Calculated properties

According to DFT (PBE), cubic Mo1 Ni1 Ti1 W1 (space group F-43m) has an atomic volume of 14.7 Å3/atom.

At the DFT (PBE) level, cubic Fe1 Mn1 Ni6 (space group Fm-3m) shows an atomic volume of 11.3 Å3/atom.

According to DFT (PBEsol), monoclinic Ag2 Ni1 Sn1 (space group Pm) has a ΔEf of 0.04 eV/atom.

According to r2SCAN meta-GGA, trigonal Mo3 N4 Zr1 (space group P-3m1) (at p = 6 GPa) has a (V − V0)/V0 of -1.775 %.

At the HSE06@PBE level, trigonal Al2 Ga1 In3 N6 (space group P3m1) ((10-10) biaxial strain, ε = +1.5%) shows a theoretical Eg (direct) of 1.062 eV.

According to PET-OMAD-S (machine-learned potential), trigonal ordered Sn0.3125Ge0.4375Si0.25 (space group P3m1) has a ΔEf of 0.10 eV/atom.

At the PET-OMat-S (machine-learned potential) level, RuCo2NiSi8 (space group Cm) (+2% uniaxial strain along [001], other dimensions held) shows an E_strain of 3.586 meV per atom and a uniaxial stress σ (positive in tension) of 4.069 GPa.

At the DFT (PBEsol) level, tetragonal Ce1 Cu2 Ge1 Si1 (space group I4mm) ((100) biaxial strain, ε = -0.8%) shows an atomic volume of 16.1 Å3/atom.